Simulation summary

non-crystalline SiO2 with 4.1 surface OH groups per square nanometer, butylphosphonic acid adsorbed, 1.45 nm² cell / optB88-vdW//r2SCAN+rVV10 (remark: not checked against measurements; one patch of a glass that a learned potential made; the slab has a lower form) / adsorption energy of the intact molecule, negative when bound: -1.73 eV